Crystal & Space group & Case & Functional & Remark & Result \\
\hline
K adatom on free-standing graphene with a 21.8° tilt grain boundary of pentagon-heptagon pairs & - & adsorption configuration, supercell of 96 atoms excluding the adatom & r2SCAN+rVV10 & - & work function (on the atom's side) 3.23 eV \\
β-trisilicon tetranitride & - & gold at an interstitial site & HSE & - & distance from the Au atom to its nearest neighbour, N (charge +1) 2.36 Å; distance from the Au atom to its nearest neighbour, N (charge 0) 2.53 Å; distance from the Au atom to its nearest neighbour, Si (charge -1) 2.62 Å \\
pseudomorphic Re on Ir(110) & - & 3 monolayers & r2SCAN+rVV10 & - & work function 4.61 eV; shortest distance from the first layer to substrate Ir 2.72 Å; Bader charge per atom of the first layer 0.42 e; magnitude of the top layer's Hirshfeld spin moment per atom 0.00 μB; top layer's d-band centre relative to the Fermi level -0.77 eV \\
CuAu-type IrNb & - & r2SCAN-optimized geometry & HSE06 + Boltzmann transport with a constant mean free path & the same calculation in r2SCAN missed its lab check; the lattice has imaginary phonons at 295 K in one or more functionals & apparent carrier density from the size of the mean Hall coefficient at 295 K 8.64 ×10²² cm⁻³; Hall mobility at 295 K per nm of mean free path 1.20 cm²/(V s) \\
polar orthorhombic Hf$_{0.5}$Zr$_{0.5}$O$_2$ (space group 29) with cation-site Ga at 6.25% and compensating O vacancies on 1.56% of the O sublattice & - & (111) epitaxial film, biaxial strain of 0%, alloy modelled by one Hf$_{15}$Zr$_{15}$Ga$_2$O$_{63}$ SQS, spatially uniform switching by oxygen transit through the metal planes, via Pbcm & HSE06 on r2SCAN+rVV10 geometries & not checked against measurements & switching barrier 170.3 meV per formula unit \\
aqueous cleavage of the Si-O bond of Si(CH2Cl)(OH)2-OSiH3 (a cluster model of a low-k film or a silane's monolayer) by HF with H3O⁺ & - & 3 further explicit waters, etchant at 1 mol/L, its parts already together, a second alternative to the lowest path found, associative path & ωB97M-V/C-PCM//B3LYP-D4 & this method missed its lab check; the vibrations don't confirm a saddle & Gibbs energy barrier at 25 °C (largest rise from the reactants or any minimum reached first) 72.1 kJ/mol \\
bare (110) face of tungsten & - & reaction [C5H4N]* + Mo(PhEt)2 → [C5H4N]Mo(PhEt)* + PhEt (Mo(PhEt)2 = bis(ethylbenzene)molybdenum) at a full inhibitor layer of pyridine (bound by pyridine → C5H4N* + ½ H2; 4.7 per nm²), less one molecule per cell,, cell footprint 1.48 nm² & rev-vdW-DF2//r2SCAN+rVV10 & not checked against measurements; from a constrained structure, not a true saddle; the top may be a constrained point on the way into the layer & activation barrier (from the adsorbed state) 2.99 eV \\
IGZO & R3m, #160 & aluminum at an interstitial site, atoms exchanged with reservoirs of the pure elements & HSE & a lower state may be missing; the guest may have taken a host atom's site; not checked against measurements & formation energy with Fermi level in mid gap -4.17 eV; most stable charge with Fermi level in mid gap 3 e; formation energy with Fermi level at valence band top (charge +3) -8.72 eV \\
substitutional Mg impurity at a lattice site 2.2 Å beneath the (111) surface of Rh & - & - & RPBE on rescaled rev-vdW-DF2 geometries & the same calculation in rev-vdW-DF2 missed its lab check on pure metals & substitution energy (Mg taken from solid Mg, Rh returned to solid Rh) -0.96 eV; segregation energy (from the like site 4.3 Å deep, negative if this site is favored) -0.37 eV \\
TaSi2 & P6222 & Zn migration by the vacancy mechanism, on Si's site, paired with a vacancy of Si, rich limits set by the pure elements or spontaneous vacancies, ignoring other compounds & r²SCAN & this method missed its lab check; diffusion in real samples may be far faster & activation energy of diffusion with equilibrium vacancies (Ta-rich) 2.18 eV; activation energy of diffusion with equilibrium vacancies (Si-rich) 2.87 eV \\
Ru atom inserted into amorphous GeSe$_2$ & - & for q = +3, averaged over cells with only the lowest-energy site of each counted & r²SCAN & a learned potential made the glass; the guest binds to a flaw of the glass in some cells; charge or spin leaves the guest in some cells & Bader charge of Ru 0.45 e; net spin moment 1 μB \\
surface decomposition of CH$_3$NH$_2$* to CH$_3$NH* + H* on the Al termination of Al$_3$Ta(110) & - & - & rev-vdW-DF2 & this method missed its lab check & activation barrier from the adsorbed reactant 1.19 eV; energy of the transition state relative to the gas-phase reactant 0.10 eV \\
GeF(NH$_2$) + NH$_2$⁺ product channel in the gas-phase dissociation of GeF(NH$_2$)$_2$⁺ & - & - & ωB97M-V//ωB97X-D3(BJ) & not checked against measurements & dissociation energy at 0 K 5.32 eV \\
gas-phase protolysis Mo(CH2CHCH2)Cp(CO)2 + HCl → Mo(CH2CHCH2)Cl(CO)2 + CpH & - & - & transition-state theory with Eckart tunneling on r2SCAN-D4//ωB97X-D3(BJ) & the same calculation in ωB97M-V missed its lab check on rates & log10 of the rate constant in cm³ molecule⁻¹ s⁻¹ (100 °C, high-pressure limit) -28.7; log10 of the rate constant in cm³ molecule⁻¹ s⁻¹ (200 °C, high-pressure limit) -25.5; log10 of the rate constant in cm³ molecule⁻¹ s⁻¹ (300 °C, high-pressure limit) -23.3; log10 of the rate constant in cm³ molecule⁻¹ s⁻¹ (400 °C, high-pressure limit) -21.8 \\
monoclinic zirconium oxide & - & tellurium incorporated on the oxygen sublattice, 3-fold Zr-coordinated O site, mean distance 2.09 Å, total magnetic moment 1 μB for q = +3 and 0 μB for q = +2, metastable configuration for q = +3 & HSE & it has rearranged away from the named sites; one charge is never the lowest (negative U) & transition level above valence band (+3/+2) 1.97 eV; transition level below conduction band (+3/+2) 3.32 eV \\
carbon & Fd$\bar{3}$m, #227 & stretched along [111] with all other stress components relaxed to a constant 2 GPa hydrostatic tension, stress and strain in excess of their hydrostatic values & r²SCAN & - & transverse strain (perpendicular to the load and to [1-10], at 1% tensile strain) 0.0 %; transverse strain (perpendicular to the load and to [1-10], at 2.5% tensile strain) -0.1 %; transverse strain (perpendicular to the load and to [1-10], at 5% tensile strain) -0.2 %; transverse strain (perpendicular to the load and to [1-10], at 7.5% tensile strain) -0.3 %; transverse strain (perpendicular to the load and to [1-10], at 10% tensile strain) -0.3 %; transverse strain (perpendicular to the load and to [1-10], at 12.5% tensile strain) -0.5 % \\
cassiterite (stannic oxide) & - & titanium incorporated on the tin sublattice, charge +1, spin 1/2, about C2v symmetry, nucleus: Sn with 6 O at 2.05 to 2.09 Å, 4.83 Å from the atom with the most spin, mean of 4 alike & PBEsol on HSE06 geometries & the isotropic part lacks core polarization & isotropic ¹¹⁹Sn hyperfine coupling a 23.0 MHz; axial ¹¹⁹Sn hyperfine coupling b (A∥ = a + 2b) -0.21 MHz \\
rhombohedral antimony tritelluride & R$\bar{3}$m, #166 & fluorine incorporated on the tellurium sublattice, lattice site of multiplicity 3 and Wyckoff letter a, bonded to 6 Sb, bond lengths averaging 3.16 Å & DD-RSH-CAM & a charge may not be stable; this method missed its lab check & highest stable charge 1 e; lowest stable charge -1 e \\
amorphous Al$_2$O$_3$ with 7.2 OH groups/nm² & - & N atom (in C12H33HfN4; bonded to H, 2 C and Hf; donating an H bond to O) of reacted Hf(NEtMe)4 (turned into C12H33HfN4 (with H from the slab, on O)), at a coverage of 0.45/nm² & r2SCAN+rVV10 & one small patch, and a learned potential made the glass; the surface is metastable, as it has a lower form; other products may be lower & bond length N-H 1.04 Å; bond length N-C 1.48 Å; bond length N-Hf 2.33 Å; hydrogen-bond length from H to its acceptor (donated to O) 1.81 Å; height above the adsorbate-free surface's top heavy atom 0.3 Å \\
SrAu5 & P6/mmm & r2SCAN structure & LAK & - & ballistic conductance per area (across the (0001) plane) 0.738 ×10¹⁵ S/m²; ballistic conductance per area (across the (10-10) plane) 0.491 ×10¹⁵ S/m²; ballistic conductance per area (across the (11-20) plane) 0.508 ×10¹⁵ S/m²; ballistic conductance per area (across the (10-11) plane) 0.679 ×10¹⁵ S/m² \\
near-interfacial H_i defect in an a-HfO$_2$/a-SiO$_2$ stack & - & site in a-HfO$_2$ at 5.5 Å from interface no. 2, bound to 1 O in the +2 state and to 3 Hf in the -1 state & HSE & one site in one model; the H stays a proton, with its electrons on the stack's own atoms; a charge may be bound only by the small cell; this method missed its lab check & effective correlation energy U (charge +1) 5.48 eV \\
the reaction CH* → C* + H* on Si-terminated Mo5Si3(110) & - & - & rev-vdW-DF2 & - & C-H distance in the transition state (breaking bond) 1.70 Å; magnitude of the transition state's imaginary frequency (rigid slab) 960 cm-1; net Bader charge on the adsorbate in the transition state -1.51 e; zero-point correction to the forward barrier -0.12 eV \\
polar orthorhombic Pca2₁ HfO$_2$ with Al on an Hf site paired with a vacant O site at the 180° domain wall on (010) & - & X$_2$^- mode keeps its sign across the DW, polar layers unshifted, q = +1, pair at (0, 0, 0) and (-0.25, -0.25, 0.25) in the nonpolar reference cell, O_3c site, 1 pair/53 Å² of DW & r2SCAN on r2SCAN+rVV10 geometries & not checked against measurements; uncorrected for its images' field, which can attract the wall & size of its energy difference between the two domains 0.141 eV \\
gas-phase reaction B(NH2)3 → B(NH2)2 + NH2 & - & - & r2SCAN-D4//PBE0-D3(BJ) & not checked against measurements & bond dissociation enthalpy at 298 K 487.5 kJ/mol \\
model native oxide of W: a-WO$_3$, 4.1 OH nm⁻² & - & reaction OH* + aniline → NHPh* + H2O, 1.46 nm² periodic slab, gas held at 10 Pa & transition-state theory on HSE06-D3(BJ)//r2SCAN+rVV10 & r2SCAN+rVV10 missed its lab check on sticking probabilities; an upper limit; from a constrained structure, not a true saddle; one patch of a glass that a learned potential made; with estimated vibrations & log10 of the rate constant of the reaction from the adsorbed state in s⁻¹ (250 °C) -3.7 \\
OsSi & Pm-3m & Si vacancy & RPBE + dilute-defect thermodynamics & not checked against measurements; may not be converged with the cell's size & effective formation energy at low temperature (stoichiometric crystal) 0.94 eV \\
4H-carborundum & P6$_3$mc, #186 & phosphorus incorporated on the carbon sublattice complexed with nitrogen incorporated on the carbon sublattice, 4H polytype, charge +1, spin 1/2, on the hexagonal site of C and the hexagonal site of C, about C1 symmetry, nucleus: Si with 3 C at 1.87 to 1.89 Å and 1 N at 1.90 Å, 2.74 Å from the atom with the most spin & PBEsol on HSE06 geometries & sensitive to the k-mesh & net spin on the atom (in its Voronoi cell) 0.075 electrons \\
gas-phase reaction Zr(OMe)3(OEt) → ZrH(OMe)3 + MeCHO & - & - & PBE0-D3(BJ) & not checked against measurements & reaction enthalpy at 298 K 233.0 kJ/mol; reaction entropy at 298 K and 1 bar 158 J/(mol K) \\
perovskite-type BaTiO$_3$ in which tin replaces 7 of the titanium atoms in 8 formula units & - & one quasi-random cell, stress-free, space group Pm-3m, pseudocubic axes a ≤ b ≤ c & LDA & the same calculation in r2SCAN+rVV10 missed its lab check & soft-mode frequency along a 128 cm-1; soft-mode frequency along b 128 cm-1; soft-mode frequency along c 128 cm-1; soft-mode share of the ionic permittivity along a 0.16; soft-mode share of the ionic permittivity along b 0.16; soft-mode share of the ionic permittivity along c 0.16 \\
one ruthenium atom incorporated on the niobium sublattice of NbSi$_2$ at 4.1 Å below the silicon-terminated (10$\bar{1}$2) face & - & - & rev-vdW-DF2 & - & height of Ru above the clean surface's top atoms -4.18 Å; displacement of Ru from the lattice site 0.06 Å; distance from Ru to the nearest Si 2.57 Å; Bader charge of Ru -0.58 e; largest displacement of a host atom 0.09 Å \\
a-In–Ga–Zn–O with cation ratio In:Ga:Zn = 1:2:1 & - & O atom (of a hydroxyl; neighbours Zn at 1.99 Å (which has 4 O), Zn at 2.03 Å (4 O), Zn at 2.09 Å (4 O); H at 0.967 Å; 0.97 Å from the defect) at interstitial H (charge +1; as a hydroxyl; nearest metals Zn at 2.5 Å, Zn at 2.5 Å, Zn at 2.5 Å, Ga at 3.2 Å and Ga at 3.2 Å) & r²SCAN & such values missed their lab check; a learned potential made the glass & quadrupole coupling C_Q of ¹⁷O -6.37 MHz; field-gradient asymmetry η 0.16 \\
CH$_3$O adlayer on the Ni/Si-terminated NiSi(010) surface (b < a < c) & - & 1.16 nm² of surface per periodic cell & r2SCAN+rVV10//rev-vdW-DF2 & not checked against measurements & mean formation energy per adsorbate (0.9 per nm², against CH4(g), H2O(g) and H2(g)) -0.25 eV; mean formation energy per adsorbate (1.7 per nm², against CH4(g), H2O(g) and H2(g)) -0.25 eV; mean formation energy per adsorbate (3.5 per nm², against CH4(g), H2O(g) and H2(g)) -0.27 eV; mean formation energy per adsorbate (5.2 per nm², against CH4(g), H2O(g) and H2(g)) -0.27 eV; mean formation energy per adsorbate (6.9 per nm², against CH4(g), H2O(g) and H2(g)) -0.22 eV \\